Simulation summary

non-crystalline InGaZnO4, In atom (with a share of the trapped electrons; neighbours O at 2.06, 2.22, 2.28 and 2.31 Å; nearest metal Ga at 2.62 Å; 1.58 Å from the defect) at an O vacancy (charge 0; the missing O was bonded to 2 In and 2 Ga; nearest metals In at 1.6 Å, Ga at 2.0 Å, Ga at 2.4 Å, In at 2.6 Å and Zn at 2.9 Å) | DFT (r2SCAN) (remark: such values missed their lab check, which had only other elements; a learned potential made the glass) | quadrupole coupling constant C_Q of ¹¹⁵In -341 MHz | quadrupole asymmetry parameter η 0.25